Computed values

Within HSE06 with spin–orbit coupling, Bi2MoO6 [Cmce] is found to have a 600 K intrinsic carrier concentration of 1.3e+16 cm^-3 and a 900 K intrinsic carrier concentration of 5.8e+17 cm^-3.